Simulation summary

amorphous InGaZnO4 with a low mass density of 5.53 g cm⁻³, O atom (neighbours Ga at 1.83 Å (which has 4 O), In at 2.13 Å (5 O), In at 2.13 Å (5 O)), quenched sample no. 4, free of defects | LAK ΔSCF on r2SCAN geometries (remark: not checked against measurements; a learned potential made the glass) | core-electron binding energy shift ΔCEBE of O 1s from the O mean in the defect-free film: -0.35 eV